| compound | case | method | remark | log10 reaction rate (s⁻¹ per free site, from gas, 1 Torr, 25 °C) | log10 reaction rate (s⁻¹ per free site, from gas, 1 Torr, 250 °C) | log10 reaction rate (s⁻¹ per free site, from gas, 1 Torr, 600 °C) | log10(k/s⁻¹) for barrier crossing from the adsorbed state at 25 °C | log10(k/s⁻¹) for barrier crossing from the adsorbed state at 250 °C |
|---|---|---|---|---|---|---|---|---|
| (2×1)-reconstructed Si(100) surface with each dimer atom capped by a single Br | etch step (*Si)2(*SiBr)SiBr + HCl(g) → (*Si)2SiBrCl + *SiHBr (HCl breaking the Si-Si dimer bond), 1.18 nm² surface cell | transition-state theory on HSE06-D3(BJ)//r2SCAN+rVV10 | r2SCAN+rVV10 missed its lab check on barriers | -30.2 | -16.1 | -8.5 | -25.4 | -10.2 |